Simulation summary

Compound & Symmetry & System & Functional & Remark & Hole mass (harmonic mean over directions) [m_e] \\
\hline
Ba2 Nb1 O6 Sc1 & P4/mmm & +2% uniaxial strain parallel to [110] & r²SCAN & doubtful & 1.666 \\